{"formula": "4H-SiC", "sg": "P6_3mc", "case": "Si antisite on the C site next to a vanadium dopant on a Si site, 4H polytype, charge +2, spin 1/2, on the hexagonal site of C and the hexagonal site of Si, about Cs symmetry, nucleus: V with 4 C at 2.14 to 2.39 Å and 6 Si at 2.17 to 2.64 Å, part of the defect and with the most spin", "xc": "DD-PBE0 on HSE06 geometries", "remark": "transition-metal guests' couplings missed their lab check; the orbital term is left out, and may be large", "A_iso(⁵¹V) [MHz]": -47.8, "⁵¹V anisotropic hyperfine coupling constant b (A∥ = A_iso + 2b) [MHz]": -61.7}
{"formula": "HfSiO4", "sg": "I4_1/amd", "case": "vanadium dopant on a Hf site, charge 0, spin 1/2, about D2d symmetry, nucleus: V with 8 O at 2.05 to 2.17 Å, part of the defect and with the most spin", "xc": "DD-PBE0 on HSE06 geometries", "remark": "transition-metal guests' couplings missed their lab check; the orbital term is left out, and may be large", "A_iso(⁵¹V) [MHz]": -152, "⁵¹V anisotropic hyperfine coupling constant b (A∥ = A_iso + 2b) [MHz]": -112}